PET-OMat-S (machine-learned potential) run on Ag3Sn2Sb (space group P4/mmm, no. 123) finished: cell volume per atom = 22.6 Å³ per atom
r2SCAN meta-GGA run on MnAl (manganese aluminum) (space group Pm-3m, no. 221) (remark: doubtful: the cell is unstable against strain in DFT) finished: bulk modulus B0 = 94 GPa